Computed values

1. [In(H2O)6]³⁺(aq) + C4H4O6²⁻(aq) ⇌ [In(C4H4O6)(H2O)4]⁺(aq) + 2 H2O, ligand, in any protonation state: L-tartrate: ωB97M-V/C-PCM//B3LYP-D4 with no outer waters (remark: the same calculation in ωB97M-V/SMD missed its lab check) base-10 logarithm of the binding constant K at 25 °C 26.8
2. Cl⁻ formation from gaseous CoCl2Br by electron-induced ion-pair dissociation, leaving CoClBr⁺: B2GP-PLYP-D3(BJ)//ωB97X-D3(BJ) (remark: not checked against measurements) thermochemical threshold at 0 K 8.92 eV
3. GaN (P63mc), Ca on Ga's site at the inversion domain boundary of the type IDB* on (10-10), charge -1: HSE06 on r2SCAN geometries (remark: not checked against measurements) segregation energy at the site closest to the fault plane (negative = bound) -0.183 eV
4. zinc-blende SiC (3C, F-43m) with 3.12% P substitution on the C sublattice (1.5×10²¹ dopants/cm³), non-SOC calculation, ordered array of neutral impurities, host at its undoped r2SCAN lattice constants: HSE06 on r2SCAN geometries (remark: not checked against measurements) number of free electrons per dopant atom 1, calculated undoped host band gap 2.223 eV